First-principles data

rMS-RPBEl gives Al₃Cd₂ in P3̄m1, No. 164 a density of states within about 0.2 eV of the Fermi level of 0.376 states/eV per atom.
LDA predicts that Sn₅MgO₆ in P4mm, No. 99 has a mean electron effective mass of 0.37 electron masses.